Computed values

Q: What does DFT-r2SCAN give for the (11-1) surface of Rb2SiS3 [C2/m]?
A: The valence band maximum below the vacuum level is 4.51 eV.

Q: What does DFT-r2SCAN give for orthorhombic Mg2GaSbN4 [Pmn2_1]?
A: The bulk elastic modulus is 143 GPa.